Calculations on Pd replacing Si (PdSi) in β-tungsten silicide (1 out of 18) with DFT-LDA yield a computed energy separation between the highest filled and lowest empty states of 0.000 eV.
With r²SCAN, we obtain for the neutral Cu vacancy (VCu) in copper bismuth oxide (CuBi₃O₆) (P2/m) (supercell size: 40 atoms) a computed energy separation between the highest filled and lowest empty states of 0.000 eV.
Calculations on S replacing C (SC) (site 6 of 7) in 21R-carborundum (R3m) (S doping level: 14.3%) with DFT-LDA yield a computed energy separation between the highest filled and lowest empty states of 0.000 eV.
Calculations on the neutral Bi self-interstitial (Biᵢ) in Ba₃Bi₂Na₃Sb (P31m) (supercell size: 27 atoms) with HSE yield a computed energy separation between the highest filled and lowest empty states of 0.195 eV and a largest local magnetic moment (spin contribution) of 0.163 μB.